Calculated properties

We ran HSE06 on r2SCAN geometries on an O atom (bonded to 1 In and 2 Ga; 3.21 Å from the defect) at an O vacancy holding one H (charge -1; as H on metal; the missing O was bonded to 1 In and 2 Ga; nearest metals Ga at 1.6 Å, In at 1.7 Å, Ga at 2.1 Å, Ga at 3.2 Å and Ga at 3.8 Å) in amorphous In-Ga-O with In:Ga = 1:2 (remark: such values missed their lab check; a learned potential made the glass; metals trap two of the electrons, and in HSE06 such forms are almost never as stable as charge +1) and found that its ¹⁷O QCC (C_Q) is 4.88 MHz.
We ran HSE06 on r2SCAN geometries on an O atom (bonded to 1 In and 2 Ga; 2.89 Å from the defect) at interstitial H (charge -1; as H on metal; nearest metals Ga at 1.5 Å, In at 2.2 Å, Ga at 2.7 Å, Ga at 3.1 Å and Ga at 3.2 Å) in amorphous In-Ga-O with In:Ga = 1:5 (remark: such values missed their lab check; a learned potential made the glass; usually not the lowest form at this charge) and found that its ¹⁷O QCC (C_Q) is 5.43 MHz.
We ran LAK on r2SCAN geometries on an O atom (bonded to 1 In and 3 Zn; 2.96 Å from the defect) at an O vacancy holding one H (charge -1; as H on metal; the missing O was bonded to 3 In; nearest metals In at 1.7 Å, In at 1.8 Å, In at 2.2 Å, Zn at 3.1 Å and In at 3.2 Å) in amorphous InGaZnO4 (remark: such values missed their lab check; a learned potential made the glass; it may ionize in a larger cell; metals trap two of the electrons, and in HSE06 such forms are almost never as stable as charge +1) and found that its ¹⁷O QCC (C_Q) is 1.64 MHz.
When an O atom (bonded to 1 In and 2 Ga; 2.76 Å from the defect) at an O vacancy holding one H (charge -1; as H on metal; the missing O was bonded to 1 In and 2 Ga; nearest metals In at 1.7 Å, Ga at 1.9 Å, Ga at 2.4 Å, In at 3.2 Å and Ga at 3.4 Å) in amorphous In-Ga-O with In:Ga = 2:1 is calculated with LAK on r2SCAN geometries (remark: such values missed their lab check; a learned potential made the glass; it may ionize in a larger cell; metals trap two of the electrons, and in HSE06 such forms are almost never as stable as charge +1), the ¹⁷O QCC (C_Q) is 5.04 MHz.
We ran LAK on r2SCAN geometries on an O atom (bonded to 2 In and 1 Zn; 2.93 Å from the defect) at an O vacancy holding one H (charge -1; as H on metal; the missing O was bonded to 2 In, 1 Ga and 1 Zn; nearest metals Zn at 1.9 Å, In at 2.3 Å, In at 2.3 Å, Ga at 2.5 Å and In at 3.4 Å) in In-Ga-Zn oxide (amorphous, 1:2:1 metal atomic ratio) (remark: such values missed their lab check; a learned potential made the glass; it may ionize in a larger cell; metals trap two of the electrons, and in HSE06 such forms are almost never as stable as charge +1) and found that its ¹⁷O QCC (C_Q) is 4.51 MHz.
We ran HSE06 on r2SCAN geometries on an O atom (bonded to 2 In, 1 Ga and 1 Zn at 1.83 to 2.37 Å) in In-Ga-Zn oxide (amorphous, 3:2:1 metal atomic ratio) (defect-free, quenched sample 8) (remark: such values missed their lab check; a learned potential made the glass) and found that its ¹⁷O QCC (C_Q) is 3.67 MHz.
We ran r²SCAN on an O atom (neighbours Ga at 1.79 Å (which has 4 O), In at 2.01 Å (5 O), Zn at 2.03 Å (5 O); 2.15 Å from the defect) at an O vacancy holding one H (charge +1; as H on metal; the missing O was bonded to 2 In and 2 Ga; nearest metals In at 2.1 Å, Ga at 2.2 Å, Ga at 2.4 Å, In at 2.5 Å and Zn at 2.9 Å) in In-Ga-Zn oxide (amorphous, 2:3:1 metal atomic ratio) (remark: such values missed their lab check; a learned potential made the glass) and found that its ¹⁷O QCC (C_Q) is -4.43 MHz and its quadrupolar asymmetry parameter ηQ is 0.79.
When an O atom (bonded to 1 In and 3 Zn at 1.96 to 2.18 Å) in amorphous In-Zn oxide (In:Zn = 1:2) (defect-free, quenched sample 4) is calculated with r²SCAN (remark: such values missed their lab check; a learned potential made the glass), the ¹⁷O QCC (C_Q) is -2.14 MHz and the quadrupolar asymmetry parameter ηQ is 0.56.
When an O atom (bonded to 2 In and 2 Zn; 3.41 Å from the defect) at an O vacancy (charge 0; the missing O was bonded to 2 In and 2 Zn; nearest metals In at 1.6 Å, In at 1.9 Å, Zn at 2.3 Å, Zn at 2.7 Å and Zn at 2.9 Å) in In-Ga-Zn oxide (amorphous, 5:1:6 metal atomic ratio) is calculated with LAK on r2SCAN geometries (remark: such values missed their lab check; a learned potential made the glass), the ¹⁷O QCC (C_Q) is 1.96 MHz.
We ran LAK on r2SCAN geometries on an O atom (bonded to 1 In and 2 Ga; 1.85 Å from the defect) at an O vacancy (charge +2; the missing O was bonded to 2 Ga and 1 Zn; nearest metals Ga at 1.4 Å, Zn at 2.2 Å, Ga at 2.5 Å, Zn at 2.7 Å and Zn at 2.8 Å) in In-Ga-Zn oxide (amorphous, 2:1:3 metal atomic ratio) (remark: such values missed their lab check; a learned potential made the glass; includes a lasting rearrangement of the glass) and found that its ¹⁷O QCC (C_Q) is 4.75 MHz.
When an O atom (bonded to 1 In and 2 Ga; 3.41 Å from the defect) at an O vacancy (charge +2; the missing O was bonded to 2 In and 1 Ga; nearest metals In at 2.3 Å, Ga at 2.7 Å, In at 2.8 Å, Ga at 3.1 Å and Ga at 3.3 Å) in In-Ga-Zn oxide (amorphous, 1:4:1 metal atomic ratio) is calculated with HSE06 on r2SCAN geometries (remark: such values missed their lab check; a learned potential made the glass), the ¹⁷O QCC (C_Q) is 5.95 MHz.
When an O atom (bonded to 2 In and 1 Zn; 3.20 Å from the defect) at two interstitial H from a split H2 (charge 0; as one H on metal and a hydroxyl; the metals nearest to either H are Zn at 1.7 Å, In at 2.1 Å, In at 2.6 Å, In at 2.8 Å and In at 2.9 Å) in amorphous In-Zn oxide (In:Zn = 2:1) is calculated with r²SCAN (remark: such values missed their lab check; a learned potential made the glass), the ¹⁷O QCC (C_Q) is 5.46 MHz and the quadrupolar asymmetry parameter ηQ is 0.21.
When an O atom (bonded to 4 Zn; 3.71 Å from the defect) at an O vacancy (charge +2; the missing O was bonded to 1 Ga and 3 Zn; nearest metals Ga at 2.0 Å, Zn at 2.1 Å, Zn at 2.6 Å, Zn at 2.7 Å and Ga at 3.2 Å) in amorphous Ga-Zn-O with Ga:Zn = 1:5 is calculated with LAK on r2SCAN geometries (remark: such values missed their lab check; a learned potential made the glass), the ¹⁷O QCC (C_Q) is 2.53 MHz.
When an O atom (bonded to 3 Ga at 1.89 to 1.92 Å) (the lower in coupling of 2 such) in amorphous Ga-Zn-O with Ga:Zn = 5:1 (defect-free, quenched sample 5) is calculated with r²SCAN (remark: such values missed their lab check; a learned potential made the glass), the ¹⁷O QCC (C_Q) is 4.43 MHz and the quadrupolar asymmetry parameter ηQ is 0.51.
We ran r²SCAN on an O atom (bonded to 1 Ga and 3 Zn; 3.87 Å from the defect) at an O vacancy holding one H (charge -1; as H on metal; the missing O was bonded to 2 Ga and 2 Zn; nearest metals Ga at 1.1 Å, Ga at 1.7 Å, Zn at 2.3 Å, Zn at 2.4 Å and Zn at 3.5 Å) in amorphous Ga-Zn-O with Ga:Zn = 1:1 (remark: such values missed their lab check; a learned potential made the glass; metals trap two of the electrons) and found that its ¹⁷O QCC (C_Q) is -3.15 MHz and its quadrupolar asymmetry parameter ηQ is 0.43.
We ran HSE06 on r2SCAN geometries on an O atom (bonded to 1 In and 3 Zn; 2.96 Å from the defect) at an O vacancy with one H 3.9 Å away (charge -1; as H on metal; the missing O was bonded to 1 In and 3 Zn; the metals nearest to the vacant site are Zn at 1.5 Å, Zn at 1.7 Å, Zn at 1.8 Å, Zn at 2.6 Å and Zn at 2.9 Å) in amorphous In-Zn-O with In:Zn = 1:3 (remark: such values missed their lab check; a learned potential made the glass; metals trap two of the electrons, and in HSE06 such forms are almost never as stable as charge +1; the sign means little, as η is near 1) and found that its ¹⁷O QCC (C_Q) is -1.63 MHz.
We ran LAK on r2SCAN geometries on an O atom (bonded to 2 Ga and 1 Zn; 2.65 Å from the defect) at an O vacancy with one H 3.1 Å away (charge -1; as H on metal; the missing O was bonded to 2 Ga and 1 Zn; the metals nearest to the vacant site are In at 1.8 Å, Zn at 2.1 Å, Ga at 2.7 Å, In at 3.0 Å and Ga at 3.1 Å) in In-Ga-Zn oxide (amorphous, 1:1:2 metal atomic ratio) (remark: such values missed their lab check; a learned potential made the glass; it may ionize in a larger cell; metals trap two of the electrons, and in HSE06 such forms are almost never as stable as charge +1) and found that its ¹⁷O QCC (C_Q) is -3.47 MHz.
When an O atom (bonded to 2 In and 1 Zn; 2.94 Å from the defect) at an O vacancy (charge +2; the missing O was bonded to 1 In, 1 Ga and 2 Zn; nearest metals Ga at 2.1 Å, Zn at 2.4 Å, In at 2.6 Å, Zn at 2.8 Å and In at 3.1 Å) in In-Ga-Zn oxide (amorphous, 2:1:2 metal atomic ratio) is calculated with HSE06 on r2SCAN geometries (remark: such values missed their lab check; a learned potential made the glass; includes a lasting rearrangement of the glass), the ¹⁷O QCC (C_Q) is 5.14 MHz.
When an O atom (bonded to 3 In and 1 Zn; 3.25 Å from the defect) at an O vacancy with one H 3.9 Å away (charge -1; as H on metal; the missing O was bonded to 2 In and 1 Zn; the metals nearest to the vacant site are Ga at 1.1 Å, Zn at 1.8 Å, Zn at 2.0 Å, In at 3.3 Å and Zn at 3.4 Å) in In-Ga-Zn oxide (amorphous, 3:1:1 metal atomic ratio) is calculated with r²SCAN (remark: such values missed their lab check; a learned potential made the glass; it may ionize in a larger cell; metals trap two of the electrons, and in HSE06 such forms are almost never as stable as charge +1; the sign means little, as η is near 1), the ¹⁷O QCC (C_Q) is 1.18 MHz and the quadrupolar asymmetry parameter ηQ is 0.91.